Calculated properties

When an F atom (bonded to Ta; F-Ta 1.84 Å) of intact adsorbed TaF5 on amorphous SiO2 with 4.1 OH per nm² (coverage 0.69 per nm²) is calculated with r2SCAN+rVV10 (remark: one small patch, and a learned potential made the glass; the surface is metastable, as it has a lower form), the vertical offset Δz from the highest non-H atom of the pre-adsorption surface is 3.7 Å.